Calculated properties

Q: What does harmonic transition-state theory on RPBE//rev-vdW-DF2 give for HCOOH* → HCOO* + H* on Mo(110) precovered with 5.3 Br/nm² (1.12 nm² cell) (remark: the layer rearranges into a higher form than its reference, and a lower one may exist; the reactant is unbound in this method, so this means little)?
A: The lg(k_fwd/s⁻¹) at 200 °C is 13.0, the lg(k_fwd/s⁻¹) at 300 °C is 13.1 and the lg(k_fwd/s⁻¹) at 400 °C is 13.1.

Q: What does harmonic transition-state theory on r2SCAN+rVV10//rev-vdW-DF2 give for decomposition of surface-bound Ru(cyclo-CCHCHCHCH) to adsorbed Ru and adsorbed cyclo-CCHCHCHCH on ruthenium (0001) (remark: the same calculation in rev-vdW-DF2 missed its lab check on barriers)?
A: The lg(k_fwd/s⁻¹) at 200 °C is 3.9, the lg(k_fwd/s⁻¹) at 300 °C is 5.5, the lg(k_fwd/s⁻¹) at 400 °C is 6.7 and the log10 kb (s⁻¹ per site, unit coverages) at 300 °C is 9.6.

Q: What does harmonic transition-state theory on RPBE//rev-vdW-DF2 give for the reaction Rh(CH2CHCH2)2* → Rh(CH2CHCH2)* + CH2CHCH2* on Rh(111)?
A: The lg(k_fwd/s⁻¹) at 200 °C is 10.4, the lg(k_fwd/s⁻¹) at 300 °C is 10.9, the lg(k_fwd/s⁻¹) at 400 °C is 11.3 and the log10 kb (s⁻¹ per site, unit coverages) at 300 °C is 6.6.

Q: What does harmonic transition-state theory on RPBE//rev-vdW-DF2 give for the reaction SiHOCH(CH3)2* → CH3CH(CH3)O* + SiH* on Si-terminated C54-TiSi2(111)?
A: The lg(k_fwd/s⁻¹) at 200 °C is 1.8, the lg(k_fwd/s⁻¹) at 300 °C is 3.5, the lg(k_fwd/s⁻¹) at 400 °C is 4.8 and the log10 kb (s⁻¹ per site, unit coverages) at 300 °C is 7.6.